AlCl₃/RuAl(100) (Al termination, CO precoverage 11.2 nm⁻²) (slab area 1.07 × 10⁻¹⁴ cm² per cell) was studied in rev-vdW-DF2 (remark: it may split as it lands), where its Al-Cl bond length within the adsorbate equals 2.08 Å.

Within DD-PBE0 on HSE06 geometries, hafnium at the aluminum position adjacent to hydrogen in an interstitial position (Hf_{Al}–Hᵢ) in sapphire (aluminium oxide) (charge -1, spin 1/2, about C1 symmetry, nucleus: Al with 6 O at 1.83 to 1.98 Å, 3.66 Å from the atom with the most spin) is found to have a quadrupole coupling eQVzz/h of ²⁷Al of -3.22 MHz and a net spin on the atom (in its Voronoi cell) of 0.003 electrons.